First-principles data

| crystal | system | method | remark | result |
|---|---|---|---|---|
| SF₆ on clean monoclinic HfO₂(1̄11) | molecularly adsorbed at 0.76 per nm² | HSE06-D3//r2SCAN+rVV10 | not checked against measurements | adsorption energy, negative when adsorption is favourable -0.39 eV |
| N,N'-diisopropylformamidine adsorbed on α-cristobalite SiO2(101) with 4.9 single silanols per nm² | molecularly adsorbed at 0.61 per nm² | ωB97M-V//r2SCAN+rVV10 | the same calculation in r2SCAN+rVV10 missed its lab check | adsorption energy, negative when adsorption is favourable -1.16 eV |
| SiH₃F adsorbed on Ru/Si-terminated CsCl-type RuSi(110) | - | RPBE//rev-vdW-DF2 | the same calculation in rev-vdW-DF2 missed its lab check; some starts fell apart, so it may be short-lived | surface binding energy of the adsorbate, E_b (negative if bound) -1.03 eV; E_form (ref. HF(g), SiH₄(g), H₂(g)) -2.01 eV |
| H₂O/CoSi₂(111) (Si-terminated, Si precoverage 16.1 nm⁻²) | slab area 1.12 × 10⁻¹⁴ cm² per cell | optB88-vdW//rev-vdW-DF2 | the same calculation in rev-vdW-DF2 missed its lab check on clean surfaces | surface binding energy of the adsorbate, E_b (negative if bound) -0.20 eV |